DMAC on Cl-capped Si(111) (one Cl per top Si), intact molecule, surface coverage 0.87 nm^-2 by HSE06-D3//r²SCAN+rVV10 (remark: not checked against measurements) -> adsorption energy referenced to ½ [Me2AlCl]2 0.28 eV